Simulation summary

compound; symmetry; case; method; result
CrFePt3Ni3; P-4m2, tetragonal; -; GGA-PBEsol; magnetic moment per atom 1.00 Bohr magnetons per atom
antifluorite potassium monoxide; -; +1.6% uniaxial deformation along [111], cell otherwise fixed; GGA-PBEsol; "avg. NN distance r_NN 2.754 Å; minimum first-shell distance around O 2.754 Å; longest O–X distance (X = first-shell neighbor) 2.791 Å"